DFT results

With r2SCAN, we obtain for CoFe₂Si (P4mm, #99) a n(Fe 3d) per atom summed over filled states of 6.8, a centre of gravity of the occupied Fe 3d states with respect to the Fermi energy of -2.77 eV, a n(Co 3d) per atom summed over filled states of 7.9, a centre of gravity of the occupied Co 3d states with respect to the Fermi energy of -2.67 eV, a n(Si 3p) per atom summed over filled states of 3.0 and a centre of gravity of the occupied Si 3p states with respect to the Fermi energy of -5.23 eV.
With r2SCAN, we obtain for Ga₈Ir₃Lu₃ (Immm, #71) a n(Lu 5d) per atom summed over filled states of 2.1, a centre of gravity of the occupied Lu 5d states with respect to the Fermi energy of -3.04 eV, a n(Lu 4f) per atom summed over filled states of 14, a centre of gravity of the occupied Lu 4f states with respect to the Fermi energy of -5.04 eV, a n(Ir 5d) per atom summed over filled states of 8.0 and a centre of gravity of the occupied Ir 5d states with respect to the Fermi energy of -3.01 eV.
Calculations on In₃Pt₂PdY₂Gd (Amm2, #38) with r2SCAN yield a n(In 5p) per atom summed over filled states of 2.2 and a centre of gravity of the occupied In 5p states with respect to the Fermi energy of -2.52 eV.
With r²SCAN+rVV10, we obtain for C₁₄H₆Br₄F₄I₂N₆ (P1̄, #2) a n(C 2p) per atom summed over filled states of 2.3, a carbon 2p band centre (filled states only, valence band top at zero) of -6.02 eV, a n(H 1s) per atom summed over filled states of 0.5, a hydrogen 1s band centre (filled states only, valence band top at zero) of -7.49 eV, a n(N 2p) per atom summed over filled states of 3.7 and a nitrogen 2p band centre (filled states only, valence band top at zero) of -5.11 eV.
Calculations on MgZrAg2 (Fm-3m) with r2SCAN yield a n(Zr 4d) per atom summed over filled states of 3.5, a centre of gravity of the occupied Zr 4d states with respect to the Fermi energy of -1.75 eV, a n(Ag 4d) per atom summed over filled states of 9.7 and a centre of gravity of the occupied Ag 4d states with respect to the Fermi energy of -5.28 eV.
Calculations on LaMgAu4In2 (R-3m) with r2SCAN yield a n(La 5d) per atom summed over filled states of 2.1, a centre of gravity of the occupied La 5d states with respect to the Fermi energy of -2.53 eV, a n(La 4f) per atom summed over filled states of 0.2, a centre of gravity of the occupied La 4f states with respect to the Fermi energy of -2.17 eV, a n(Au 5d) per atom summed over filled states of 9.7 and a centre of gravity of the occupied Au 5d states with respect to the Fermi energy of -4.88 eV.
Calculations on BeGdCsF₆ (P2₁/m, #11) with r2SCAN yield a n(F 2p) per atom summed over filled states of 5.6 and a fluorine 2p band centre (filled states only, valence band top at zero) of -1.48 eV.
With r2SCAN, we obtain for Mg4Rh2Ag (R-3m) a n(Rh 4d) per atom summed over filled states of 9.1, a centre of gravity of the occupied Rh 4d states with respect to the Fermi energy of -1.81 eV, a n(Ag 4d) per atom summed over filled states of 9.9 and a centre of gravity of the occupied Ag 4d states with respect to the Fermi energy of -5.26 eV.
With r2SCAN, we obtain for Ni₅Si (Cm, #8) a n(Ni 3d) per atom summed over filled states of 8.9, a centre of gravity of the occupied Ni 3d states with respect to the Fermi energy of -2.15 eV, a n(Si 3p) per atom summed over filled states of 3.1 and a centre of gravity of the occupied Si 3p states with respect to the Fermi energy of -5.47 eV.
Calculations on MnPt3 (I4/mmm) with r2SCAN yield a n(Mn 3d) per atom summed over filled states of 5.5, a centre of gravity of the occupied Mn 3d states with respect to the Fermi energy of -3.03 eV, a n(Pt 5d) per atom summed over filled states of 9.0 and a centre of gravity of the occupied Pt 5d states with respect to the Fermi energy of -3.47 eV.
Calculations on PuAgKTe₃ (Cmcm, #63) with r²SCAN+rVV10 yield a n(K 3p) per atom summed over filled states of 6.0, a potassium 3p band centre (filled states only, valence band top at zero) of -13.91 eV, a n(Ag 4d) per atom summed over filled states of 9.8, a silver 4d band centre (filled states only, valence band top at zero) of -4.14 eV, a n(Pu 6d) per atom summed over filled states of 2.5 and a n(Pu 5f) per atom summed over filled states of 5.2.
With r2SCAN, we obtain for CoYGe (Pnma, #62) a n(Ge 4p) per atom summed over filled states of 3.2 and a centre of gravity of the occupied Ge 4p states with respect to the Fermi energy of -2.88 eV.
With r2SCAN, we obtain for orthorhombic Ti₂La₂O₇ (Cmc2₁, #36) a n(O 2p) per atom summed over filled states of 4.8 and an oxygen 2p band centre (filled states only, valence band top at zero) of -1.93 eV.
Calculations on Ga₃KI₈ (C2/m, #12) with r²SCAN+rVV10 yield a n(K 3p) per atom summed over filled states of 6.0, a potassium 3p band centre (filled states only, valence band top at zero) of -13.61 eV, a n(Ga 4s) per atom summed over filled states of 1.4, a gallium 4s band centre (filled states only, valence band top at zero) of -5.37 eV, a n(Ga 4p) per atom summed over filled states of 1.5 and a n(I 5p) per atom summed over filled states of 5.2.
With r2SCAN, we obtain for ScLaSi₄ (Pbam, #55) a n(Si 3p) per atom summed over filled states of 2.9 and a centre of gravity of the occupied Si 3p states with respect to the Fermi energy of -4.06 eV.
Calculations on Ga₅Au₇Y (Imm2, #44) with r2SCAN yield a n(Y 4d) per atom summed over filled states of 2.1, a centre of gravity of the occupied Y 4d states with respect to the Fermi energy of -3.28 eV, a n(Au 5d) per atom summed over filled states of 9.6, a centre of gravity of the occupied Au 5d states with respect to the Fermi energy of -5.13 eV, a n(Ga 4s) per atom summed over filled states of 1.2 and a centre of gravity of the occupied Ga 4s states with respect to the Fermi energy of -7.33 eV.
With r2SCAN, we obtain for NiNb₄B (P4/mcc, #124) a n(Nb 4d) per atom summed over filled states of 4.2, a centre of gravity of the occupied Nb 4d states with respect to the Fermi energy of -2.13 eV, a n(Ni 3d) per atom summed over filled states of 8.7, a centre of gravity of the occupied Ni 3d states with respect to the Fermi energy of -2.42 eV, a n(B 2p) per atom summed over filled states of 2.5 and a centre of gravity of the occupied B 2p states with respect to the Fermi energy of -2.95 eV.
With r2SCAN, we obtain for GaRu₃Ti₄ (P4/mmm, #123) a n(Ti 3d) per atom summed over filled states of 2.8, a centre of gravity of the occupied Ti 3d states with respect to the Fermi energy of -2.74 eV, a n(Ru 4d) per atom summed over filled states of 7.4, a centre of gravity of the occupied Ru 4d states with respect to the Fermi energy of -3.33 eV, a n(Ga 4s) per atom summed over filled states of 1.2 and a centre of gravity of the occupied Ga 4s states with respect to the Fermi energy of -7.57 eV.
With r2SCAN, we obtain for Pd₆CaSb (P4/mmm, #123) a n(Pd 4d) per atom summed over filled states of 9.4, a centre of gravity of the occupied Pd 4d states with respect to the Fermi energy of -2.55 eV, a n(Sb 5s) per atom summed over filled states of 1.6, a centre of gravity of the occupied Sb 5s states with respect to the Fermi energy of -9.72 eV, a n(Sb 5p) per atom summed over filled states of 3.0 and a centre of gravity of the occupied Sb 5p states with respect to the Fermi energy of -4.99 eV.
Calculations on Mg₃Sc₆O (R3̄m, #166) with r2SCAN yield a n(Sc 3d) per atom summed over filled states of 1.9, a centre of gravity of the occupied Sc 3d states with respect to the Fermi energy of -1.09 eV, a n(O 2p) per atom summed over filled states of 5.0 and a centre of gravity of the occupied O 2p states with respect to the Fermi energy of -6.72 eV.
With r2SCAN, we obtain for ordered Pt₂Ge₀.₅Si₀.₅ (P4/mmm, #123) a n(Si 3p) per atom summed over filled states of 2.8 and a centre of gravity of the occupied Si 3p states with respect to the Fermi energy of -5.63 eV.
Calculations on CuRh₂ (C2/m, #12) with r2SCAN yield a n(Rh 4d) per atom summed over filled states of 8.2, a centre of gravity of the occupied Rh 4d states with respect to the Fermi energy of -2.95 eV, a n(Cu 3d) per atom summed over filled states of 9.7 and a centre of gravity of the occupied Cu 3d states with respect to the Fermi energy of -2.64 eV.
With r2SCAN, we obtain for Pt₄Sr₄Si (P4₂/n, #86) a n(Pt 5d) per atom summed over filled states of 9.3, a centre of gravity of the occupied Pt 5d states with respect to the Fermi energy of -3.11 eV, a n(Si 3p) per atom summed over filled states of 3.0 and a centre of gravity of the occupied Si 3p states with respect to the Fermi energy of -4.01 eV.
With r2SCAN, we obtain for Y3ZnSi2 (Pnma) a n(Y 4d) per atom summed over filled states of 2.1, a centre of gravity of the occupied Y 4d states with respect to the Fermi energy of -1.94 eV, a n(Zn 3d) per atom summed over filled states of 9.9, a centre of gravity of the occupied Zn 3d states with respect to the Fermi energy of -7.72 eV, a n(Si 3p) per atom summed over filled states of 3.4 and a centre of gravity of the occupied Si 3p states with respect to the Fermi energy of -2.33 eV.
With r²SCAN+rVV10, we obtain for Na4Y3PaSe8 (R-3m) a n(Y 4d) per atom summed over filled states of 1.8, a n(Pa 6d) per atom summed over filled states of 2.4, a n(Pa 5f) per atom summed over filled states of 1.9, a centre of gravity of the occupied Pa 5f states with respect to the Fermi energy of -1.17 eV, a n(Se 4p) per atom summed over filled states of 4.8 and a centre of gravity of the occupied Se 4p states with respect to the Fermi energy of -4.07 eV.
With r2SCAN, we obtain for SnRhCoSc (F4̄3m, #216) a n(Sc 3d) per atom summed over filled states of 1.9, a centre of gravity of the occupied Sc 3d states with respect to the Fermi energy of -2.39 eV, a n(Co 3d) per atom summed over filled states of 7.9, a centre of gravity of the occupied Co 3d states with respect to the Fermi energy of -2.10 eV, a n(Rh 4d) per atom summed over filled states of 8.5 and a centre of gravity of the occupied Rh 4d states with respect to the Fermi energy of -2.74 eV.
Calculations on Ba₃AsN (Pnma, #62) with r²SCAN+rVV10 yield a n(N 2p) per atom summed over filled states of 4.8 and a nitrogen 2p band centre (filled states only, valence band top at zero) of -1.02 eV.
With r2SCAN, we obtain for NbTiEuNaO₆F (Imma, #74) a n(Eu 5d) per atom summed over filled states of 1.0, a europium 5d band centre (filled states only, valence band top at zero) of -3.54 eV, a n(Eu 4f) per atom summed over filled states of 6.3, a europium 4f band centre (filled states only, valence band top at zero) of -0.99 eV, a n(Ti 3d) per atom summed over filled states of 1.9 and a titanium 3d band centre (filled states only, valence band top at zero) of -3.25 eV.
With r2SCAN, we obtain for ZrMgSc (P4/nmm, #129) a n(Sc 3d) per atom summed over filled states of 1.8, a centre of gravity of the occupied Sc 3d states with respect to the Fermi energy of -0.84 eV, a n(Zr 4d) per atom summed over filled states of 3.4 and a centre of gravity of the occupied Zr 4d states with respect to the Fermi energy of -1.07 eV.
Calculations on SrRuAgP (P4/nmm) with r2SCAN yield a n(Ru 4d) per atom summed over filled states of 7.6, a centre of gravity of the occupied Ru 4d states with respect to the Fermi energy of -2.99 eV, a n(Ag 4d) per atom summed over filled states of 9.9, a centre of gravity of the occupied Ag 4d states with respect to the Fermi energy of -4.85 eV, a n(P 3p) per atom summed over filled states of 3.8 and a centre of gravity of the occupied P 3p states with respect to the Fermi energy of -4.46 eV.
Calculations on NASICON-type RbTi₂P₃O₁₂ with r2SCAN yield a n(Rb 4p) per atom summed over filled states of 6.0, a rubidium 4p band centre (filled states only, valence band top at zero) of -8.13 eV, a n(Ti 3d) per atom summed over filled states of 1.9, a titanium 3d band centre (filled states only, valence band top at zero) of -3.90 eV, a n(P 3p) per atom summed over filled states of 1.0 and a phosphorus 3p band centre (filled states only, valence band top at zero) of -5.14 eV.
With r2SCAN, we obtain for LaSiP3 (Pna21) a n(La 5d) per atom summed over filled states of 1.9, a lanthanum 5d band centre (filled states only, valence band top at zero) of -2.73 eV, a n(La 4f) per atom summed over filled states of 0.2, a lanthanum 4f band centre (filled states only, valence band top at zero) of -1.45 eV, a n(Si 3p) per atom summed over filled states of 2.4 and a n(P 3p) per atom summed over filled states of 3.7.